{"formula": "Nb3In", "sg": "P4/mmm", "case": "(110) surface, 4.8 Å film", "xc": "LDA", "WF [eV]": 4.49}
{"formula": "LaPtAuSi₂(100) surface", "sg": "P4/nmm", "case": "10.8 Å thick film", "xc": "AM05", "WF [eV]": 3.87}
{"formula": "In₃Ga₂Te₃Se₂(100) surface", "sg": "I4/mmm", "case": "8.3 Å thick film", "xc": "PBEsol", "WF [eV]": 4.69}
{"formula": "FePdAl₂(110) surface", "sg": "P4/mmm", "case": "8.3 Å thick film", "xc": "r2SCAN", "remark": "doubtful", "WF [eV]": 4.89}
{"formula": "Ti₂NbPd₈(001) surface", "sg": "C2/m", "case": "12.0 Å thick film", "xc": "HSE06", "WF [eV]": 4.05}
{"formula": "AgTeI(110) surface", "sg": "C2/m", "case": "11.7 Å thick film", "xc": "LAK", "remark": "doubtful", "WF [eV]": 5.58}
{"formula": "Sr₄RhAg", "case": "(010) film, film thickness ~14 Å, plane indexed on the ordered lattice, Ba replacing the outermost Sr atoms", "xc": "r2SCAN", "WF [eV]": 2.41}
{"formula": "cerium gallate(001) surface", "sg": "Pnma", "case": "8.1 Å thick film", "xc": "optPBE-vdW", "WF [eV]": 3.62}
{"formula": "Si₄C(110) surface", "sg": "I4₁/amd", "case": "9.9 Å thick film", "xc": "HSE06", "WF [eV]": 4.51}
{"formula": "SrIn₈(100) surface", "sg": "I4/mmm", "case": "14.7 Å thick film", "xc": "r2SCAN", "WF [eV]": 3.89}
{"formula": "TaGeSb(100) surface", "sg": "P4/nmm", "case": "11.1 Å thick film", "xc": "HSE06", "WF [eV]": 4.43}
{"formula": "Hf2ZrC2N", "sg": "P3m1", "case": "(11-20) surface, 9.8 Å film", "xc": "LDA", "WF [eV]": 3.25}
{"formula": "Pd6Cu5Ge", "case": "(010) film, about 13 Å thick (on the ordered crystal's own axes), with Ni for the outermost Cu", "xc": "HSE06", "remark": "doubtful", "WF [eV]": 4.51}
{"formula": "Ti₆C₂N(001) surface", "sg": "P4₂/mnm", "case": "9.2 Å thick film", "xc": "PBEsol", "WF [eV]": 3.26}
{"formula": "Al₂BP₂As(100) surface", "sg": "I4̄m2", "case": "9.1 Å thick film", "xc": "PBEsol", "WF [eV]": 5.00}
{"formula": "Hf3TiIn", "sg": "Cmcm", "case": "(001) surface, 4.4 Å film", "xc": "r2SCAN+SOC", "WF [eV]": 3.78}